[HSE06 on r²SCAN geometries] underdense amorphous InGaZnO4 of density 4.75 g/cm³, O atom (bonded to 1 In, 2 Ga and 1 Zn; to 1 In and 2 Ga without the defect; 2.88 Å from the defect) at an O vacancy holding one H (charge +1; as H on metal; the missing O was bonded to 1 In and 2 Ga; nearest metals In at 2.0 Å, Ga at 2.7 Å, Ga at 2.9 Å, Zn at 3.2 Å and Zn at 3.3 Å) (remark: such values missed their lab check; a learned potential made the glass; includes a lasting rearrangement of the glass): ¹⁷O quadrupolar coupling constant C_Q = -3.83 MHz
[r²SCAN with semicore states] non-crystalline In–Ga–Zn oxide with [In]:[Ga]:[Zn] = 2:2:1, O atom (bonded to 3 In and 1 Ga at 1.85 to 2.44 Å), sample 7, generated by quenching, no defect introduced (remark: such values missed their lab check; a learned potential made the glass): ¹⁷O quadrupolar coupling constant C_Q = 2.48 MHz
[HSE06 on r²SCAN geometries] non-crystalline In–Ga–Zn oxide with [In]:[Ga]:[Zn] = 1:3:2, O atom (bonded to 1 Ga and 2 Zn; 3.55 Å from the defect) at interstitial H (charge -1; as a hydroxyl; nearest metals Ga at 2.4 Å, Ga at 2.5 Å, Ga at 2.5 Å, Ga at 2.7 Å and In at 3.3 Å) (remark: such values missed their lab check; a learned potential made the glass; it may ionize in a larger cell; metals trap two of the electrons, and in HSE06 such forms are almost never as stable as charge +1): ¹⁷O quadrupolar coupling constant C_Q = 5.52 MHz
[LAK on r²SCAN geometries] non-crystalline In–Ga–Zn oxide with [In]:[Ga]:[Zn] = 1:2:1, O atom (bonded to 1 Ga and 3 Zn; 2.89 Å from the defect) at an O vacancy holding one H (charge +1; as H on metal; the missing O was bonded to 1 In, 1 Ga and 1 Zn; nearest metals Ga at 1.7 Å, Zn at 1.9 Å, In at 2.9 Å, Zn at 3.5 Å and Ga at 3.5 Å) (remark: such values missed their lab check; a learned potential made the glass; includes a lasting rearrangement of the glass): ¹⁷O quadrupolar coupling constant C_Q = 0.81 MHz
[LAK on r²SCAN geometries] non-crystalline In–Ga–Zn oxide with [In]:[Ga]:[Zn] = 4:2:3, O atom (bonded to 3 In and 1 Zn at 2.16 to 2.32 Å), sample 5, generated by quenching, no defect introduced (remark: such values missed their lab check; a learned potential made the glass): ¹⁷O quadrupolar coupling constant C_Q = 3.42 MHz